Task: estimate the DFT-r2SCAN result for Au₄ZnCdSi₂Se₈ (Pm) (remark: doubtful).
Answer: hole eff. mass (directional harmonic avg.) 0.547 mₑ